Computed values

crystal  system  theory  remark  initial-state O 1s core-level binding energy shift relative to the O average in the defect-free film [eV]  initial-state O 1s core-level shift (CLS) from the same atom's binding energy in the pristine structure [eV]
a-InGaZnO₄ (low density, 5.24 g/cc)  O atom (bonded to 2 In and 1 Ga; 2.89 Å from the defect) at interstitial H (charge -1; as H on metal; nearest metals Zn at 1.6 Å, Zn at 1.7 Å, Ga at 2.7 Å, Zn at 3.1 Å and In at 3.1 Å)  r2SCAN  not checked against measurements; a learned potential made the glass; usually not the lowest form at this charge; without the cell's charged background, about 0.2 eV higher per unit of positive charge; with the core hole its sign may differ  -0.09  -0.09